DFT results

Calculations on AlCo2Ni [Pmmm] with WC yield a density of states N(E) averaged over approximately EF ± 0.2 eV of 1.218 states/eV per atom, a ⟨vF⟩ of 2.058 10⁵ m/s, a DOS spin polarization near EF of -64.96 % and a largest single-site spin moment (m_max) of 1.036 μB.